DFT-r2SCAN gives LaY5Sb6 [C2/m] a ΔEf of -1.42 eV/atom. LAK gives MnNF [Pmn21] (at 8 GPa) a maximum site-projected spin moment of 2.565 μB. MACE-MPA-0 (machine-learned potential) predicts that monoclinic Ag5Au3 [P2/m, monoclinic] has an isotropic shear modulus μ (Hill approximation) of 25.64 GPa, a Young's modulus (Voigt–Reuss–Hill average) of 70.66 GPa, a ν (Hill average) of 0.378, a polycrystalline longitudinal sound velocity of 3.163 km s⁻¹, a S-wave velocity of the polycrystalline material of 1.401 km s⁻¹ and a Debye temperature from elastic wave velocities of 179.8 K. BEEF-vdW gives TiCu3 [Pmmn] a reflectance R at λ = 589 nm of 50.13 %, a real refractive index (589 nm) of 2.827, an extinction coefficient k at 589 nm of 2.833, a real refractive index (193 nm) of 1.216 and an extinction coefficient k at 193 nm of 2.171. DFT-PBEsol gives orthorhombic Sc2Ti2BiSb [Cmmm, orthorhombic] an atomic volume of 20.8 A^3/atom. DFT-PBEsol gives TiMoGe2Si2 [F222] a Debye temperature from elastic wave velocities of 551.7 K. HSE06+D3(BJ) predicts that monoclinic C29H23OP [Cc, monoclinic] (at 1 GPa) (remark: without LO-TO splitting) has a highest optical phonon frequency at Γ of 3259 cm^-1. EAM (force field) gives tetragonal Ag7Ni2 [I4/mmm, tetragonal] (initial space group I4/mmm) an atomic volume of 16.0 A^3/atom.